Calculations on cubic MgTaIrZn (F-43m, cubic) with r2SCAN yield a volumetric mass density of 12.38 g/cm3, a ⟨d_NN⟩ of 2.722 Å, a lattice constant a of 6.286 Å and a mean distance between the tantalum site and the 8 closest atoms of 2.722 Å.